Calculated properties

Task: estimate the SCAN+rVV10 result for Er_Zr (4-fold site) in Zr3GeO8 (#121) (site fraction 1/12).
Answer: total magnetization of the cell 4 μ_B and largest local magnetic moment (spin contribution) 3.245 μ_B

Q: What does AM05 give for Cu3N (#221)?
A: The theoretical energy gap between occupied and unoccupied states is 0.191 eV.

Task: estimate the HSE06 result for FePt3Ga (#15).
Answer: mean density of states in a window of roughly ±0.2 eV centred on EF 0.288 states/eV per atom, spin polarization P close to the Fermi level -22.51 % and largest local magnetic moment (spin contribution) 3.682 μ_B

Task: estimate the HSE06 result for Hf_Ti in Ti2WAl (#225) (site fraction 1/16).
Answer: mean density of states in a window of roughly ±0.4 eV centred on EF 0.502 states/eV per atom